Compound & Symmetry & Theory & Remark & Result \\
\hline
Ba2CoO3 & Immm & rigid-ion Morse (force field) & doubtful: it relaxed to a cell whose proportions differ from the given one's by over 8% & G_VRH 33.20 GPa; modulus of elasticity (Hill average) 85.60 GPa; Voigt-Reuss-Hill Poisson ratio ν_VRH 0.289; isotropic aggregate VP 4.322 km/s; aggregate shear-wave velocity VS 2.354 km/s; θD^el 300.4 K \\
KLi2F3 & Immm & PBEsol & - & K0 51 GPa \\
NbCu2Ag & P4/mmm & HSE06 & - & calculated bandgap energy 0.00 eV \\
PbGe & P6_3mc & HSE06 & - & calculated bandgap energy 0.00 eV \\